formula, space group, system, theory, result
(101) face of α-cristobalite (SiO2) bearing 4.9 single silanols (≡Si–OH) per square nanometre, -, "reaction O-Zr(NMe2)(OH)2* + H2O → O-Zr(OH)3* + HNMe2 (co-reactant's ligand exchange; following O-H* + Zr(NMe2)4 → O-Zr(NMe2)3* + HNMe2 and then O-Zr(NMe2)3* + H2O → O-Zr(NMe2)2(OH)* + HNMe2 and then O-Zr(NMe2)2(OH)* + H2O → O-Zr(NMe2)(OH)2* + HNMe2; the grafted Zr is bonded to one O and one OH of the surface), 1.63 nm² cell", HSE06-D3(BJ)//r2SCAN+rVV10, "theoretical thin-slab band gap with surface states for the starting surface 5.05 eV; energy of the slab's highest occupied state with respect to vacuum prior to reaction -6.11 eV; lowest unoccupied orbital energy of the unreacted slab on the vacuum scale -1.06 eV; theoretical thin-slab Eg at the TS including surface states 4.95 eV; theoretical band gap of the thin slab after the reaction step (surface states included, any gas-phase product removed) 7.46 eV; vacuum-referenced highest occupied level of the reacted slab once any volatile product has desorbed -8.61 eV"
elemental silicon, Fd-3m, "substitutional Hf on the Si site at a perfect 60° dislocation, Burgers vector 1/2⟨110⟩, line along ⟨110⟩, glide plane (111), core structure: glide set, with a 5/7 ring and its core atoms paired along the line, one defect per 15.4 Å of line", DFT-r2SCAN, "distance between Hf and its closest neighboring atom at the core, charge 0 2.56 Å; q_Löwdin(Hf) at the dislocation core, defect charge q = 0 0.42 e; separation between the most favourable binding site and the centre of the dislocation core in charge state 0 1.5 Å; ΔV/V (Voronoi) of its most favorable site in the clean core (q = 0) 2.6 %"